crystal & space group & method & remark & result \\
\hline
Co-Ag-Cu compound CoAg$_{2}$Cu & P$\bar{6}$m2, #187 & EAM (force field) & - & shear modulus (Hill average) 38.83 GPa; Young's modulus (Hill average) 105.9 GPa; elastic constant C11 194.8 GPa; elastic constant C12 117.3 GPa; elastic constant C13 89.35 GPa; elastic constant C33 191.0 GPa \\
Hf2TiCrN4 & P2/m & MACE-MPA-0 (machine-learned potential) & - & shear modulus (Hill average) 102.3 GPa; Young's modulus (Hill average) 264.6 GPa; Poisson's ratio (Hill average) 0.293; longitudinal speed of sound in a polycrystal 5.852 km/s; transverse speed of sound in a polycrystal 3.164 km/s; elastic Debye temperature 481.4 K \\
OsMnO$_{4}$ (osmium manganese oxide) & Cmmm, #65 & PET-OMat-S (machine-learned potential) & doubtful: it relaxed to a cell whose proportions differ from the given one's by over 8% & shear modulus (Hill average) 60.56 GPa; Young's modulus (Hill average) 155.9 GPa \\
ordered Mg$_{2}$Sn$_{0.5}$Ge$_{0.5}$ & P4/mmm, #123 & revPBE & - & shear modulus (Hill average) 30.41 GPa; Young's modulus (Hill average) 73.85 GPa; elastic constant C11 80.33 GPa; elastic constant C12 23.68 GPa; elastic constant C13 24.32 GPa; elastic constant C33 82.24 GPa \\